crystal	symmetry	case	functional	remark	result	experiment
NaMnO2	Cmc21	-	r2SCAN+U+rVV10	-	D_calc 4.25 g/cm3; ΔE vs. competing phases 35 meV atom⁻¹	NaMnO2 (β, Pmmn): density 4.2 g/cm³
hexagonal Ba3FeN3	P6_3/m, hexagonal	-	r2SCAN meta-GGA	-	D_calc 5.38 g/cm3; ΔE vs. competing phases -56 meV atom⁻¹; DOS(EF) 0.07 per eV per atom	-
orthorhombic MgCoSi	Imma, orthorhombic	-	a learned potential, on a structure that the potential relaxed and DFT didn't	-	V_MLIP (MLIP-relaxed geometry, not DFT-relaxed) 13.33 Å³/atom; formation energy from a machine-learning potential on its own relaxed structure without DFT relaxation -0.289 eV atom⁻¹; ML-potential decomposition energy (negative if stable, structure relaxed by the potential and not by DFT) 82 meV atom⁻¹	-
orthorhombic MnFeAlB2	Cmcm, orthorhombic	double counting: fixed, kelvin: 600	PBEsol+DMFT at 600 K with a fixed double counting, paramagnetic	-	paramagnetic DMFT band gap 0.0 eV; DMFT mass renormalization 2.3; Sommerfeld coefficient γ per formula unit from DMFT 37.4 mJ/(mol K²); largest long-lived local moment along one axis in paramagnetic DMFT 0.8 Bohr magnetons; largest equal-time local moment along one axis in DMFT 1.99 Bohr magnetons	-
orthorhombic Ni2(BO3)F	Pna2_1, orthorhombic	-	r2SCAN+U	-	largest altermagnetic band splitting 0.08 eV; average altermagnetic spin splitting 0.010 eV; energy gain of the most stable altermagnetic configuration over the lowest non-altermagnetic one 0.4 meV per magnetic atom	-
Rb3FeF6	Fm-3m	-	r2SCAN+U	-	atomic volume 18.8 Å³/atom	-
Tb3AuO6	P-1	-	r2SCAN meta-GGA	-	formation energy per atom -3.01 eV atom⁻¹	-
K5AuO2I2	Pbam	-	r2SCAN+rVV10	-	formation energy per atom -1.42 eV atom⁻¹	-
tetragonal U2Ru5PdC2	P4/mmm, tetragonal	-	r2SCAN+rVV10	the magnetic order is undecided	net magnetic moment μ 0.00 μ_B/atom	-
monoclinic IrVO4	P2_1, monoclinic	-	r2SCAN meta-GGA	-	atomic volume 10.2 Å³/atom	-
orthorhombic Mn6PdAu2	Fmmm, orthorhombic	-	r2SCAN meta-GGA	-	largest local moment 3.97 Bohr magnetons; net magnetization 0.00 T; magnitude of the spin polarisation of the Fermi-level density of states 0.0 %; energy change from FM to the most stable non-FM ordering -348 meV per magnetic atom	-
Ca2Sc3Ge2Si2	P21/c	-	GGA-PBE	-	net magnetic moment μ 0.07 μ_B/atom	-
TiTc2Si	Fm-3m	-	r2SCAN meta-GGA	-	formation energy per atom -0.59 eV atom⁻¹	-
orthorhombic Li2CoCl4	Cmmm, orthorhombic	-	r2SCAN+U	-	formation energy per atom -1.64 eV atom⁻¹	-
TiCuSiP	P4/nmm	-	r2SCAN meta-GGA	-	atomic volume 13.6 Å³/atom	-
cubic CoBe4Al	F-43m, cubic	-	r2SCAN meta-GGA	-	atomic volume 8.7 Å³/atom	-